Sr2AlNbO6 (Fm-3m), +1.5% biaxial strain in the (001) plane; PBEsol (remark: doubtful); orientationally averaged effective hole mass (harmonic average): 1.163 m₀
Au9CrSc2 (P4/mmm, #123); LAK (remark: doubtful: it includes the strain energy of another functional's geometry); enthalpy of formation: -0.25 eV per atom
TaSrH7 (P21/m, #11); HSE06; calculated minimum direct band gap: 2.669 eV
CsBrF2 (P63/mmc), on the lattice of CsIF2; WC; calculated energy band gap: 3.01 eV